C₈H₁₃Br₂NO₄ (space group P2₁, no. 4) was studied in r2SCAN+rVV10, where its mean Bader basin volume V_Bader of C equals 7.5 Å^3, its mean Bader basin volume V_Bader of H equals 6.2 Å^3, its mean Bader basin volume V_Bader of O equals 14.9 Å^3, its mean Bader basin volume V_Bader of N equals 6.6 Å^3 and its mean Bader basin volume V_Bader of Br equals 35.2 Å^3.
Rb₃Nb₂S₁₁ (rubidium niobium sulfide) (space group P2₁/c, no. 14) was studied in r2SCAN+rVV10, where its conduction-band effective mass equals 6.60 m0.
ScSeCl (space group Pmmn, no. 59) was studied in r2SCAN+rVV10 shifted to the HSE06 gap, where its calculated absorption onset relative to the band gap equals 0.51 eV, its lowest photon energy with direct absorption coefficient α_dir ≥ 10 μm⁻¹ equals 3.32 eV, its direct contribution to the absorption coefficient at 589 nm equals 0.00 per μm and its ideal solar cell efficiency for a 0.5 μm thick absorber with direct absorption only equals 6.3 %.
C17H14BrNO4 (space group P-1) was studied in r2SCAN+rVV10, where its N 2p orbital occupancy per atom equals 3.6, its centroid of the occupied N 2p PDOS (E_VBM = 0) equals -6.22 eV, its Br 4p orbital occupancy per atom equals 5.0 and its centroid of the occupied Br 4p PDOS (E_VBM = 0) equals -2.68 eV.
Ni5GeSb (space group P4/mmm) was studied in r2SCAN, where its real part of the dielectric function at 633 nm equals -11 and its optical dielectric constant (imaginary part, 633 nm) equals 19.
Within r2SCAN+rVV10, LiH2F3 (space group Pnma) is found to have a H 1s orbital occupancy per atom of 0.3, a centroid of the occupied H 1s PDOS (E_VBM = 0) of -5.05 eV, a F 2p orbital occupancy per atom of 5.7 and a centroid of the occupied F 2p PDOS (E_VBM = 0) of -1.51 eV.
Within r2SCAN, the Y-Au-Al compound Y₃Au₅Al₆ (space group Pmmn, no. 59) is found to have an Y 4d orbital occupancy per atom of 2.2, an Y 4d-band center vs. E_F (occupied states) of -2.70 eV, an Au 5d orbital occupancy per atom of 9.5, an Au 5d-band center vs. E_F (occupied states) of -5.74 eV, an Al 3p orbital occupancy per atom of 2.4 and an Al 3p-band center vs. E_F (occupied states) of -3.56 eV.
Within r2SCAN with spin–orbit coupling, Mg4B6O12S (space group I-43m) is found to have a spin-orbit split-off energy of 0.037 eV, a valence-band spin splitting of 0.00 meV and an energy separation of the spin-split conduction bands of 0.00 meV.
LiInI4 (space group P21/c) was studied in r2SCAN+rVV10 shifted to the HSE06 gap, where its lowest photon energy with direct absorption coefficient α_dir ≥ 1 μm⁻¹ equals 3.23 eV, its calculated absorption onset relative to the band gap equals 0.04 eV, its lowest photon energy with direct absorption coefficient α_dir ≥ 10 μm⁻¹ equals 3.64 eV, its direct contribution to the absorption coefficient at 589 nm equals 0.00 per μm and its ideal solar cell efficiency for a 0.5 μm thick absorber with direct absorption only equals 2.6 %.
PbHgCl₄ (lead mercury chloride) (space group C2/c, no. 15) was studied in r2SCAN+rVV10, where its centroid of the occupied Cl 3p PDOS (E_VBM = 0) equals -1.60 eV.
zircon-type terbium arsenate was studied in r2SCAN shifted to the HSE06 gap, where its n(E ⊥ c) at 589 nm equals 1.78 and its RI at 589 nm (along c) equals 1.87.
CsLaTiS₄ (cesium lanthanum titanium sulfide) (space group P2₁/m, no. 11) was studied in r2SCAN+rVV10, where its mean Bader basin volume V_Bader of Cs equals 39.1 Å^3, its mean Bader basin volume V_Bader of La equals 21.4 Å^3, its mean Bader basin volume V_Bader of Ti equals 9.8 Å^3 and its mean Bader basin volume V_Bader of S equals 33.7 Å^3.